DFT results

compound  space group  system  functional  surface energy σ [J/m²]
tetragonal P9Se7Zr8  #99  (001) slab  r2SCAN+rVV10  0.33
orthorhombic CaDySi2  #59  (001) slab  r2SCAN meta-GGA  0.56
monoclinic BrInTe  #14  (101) slab  r2SCAN+rVV10  0.21
hexagonal B2Os3Y  #191  (11-21) slab  DFT (PBE)  2.31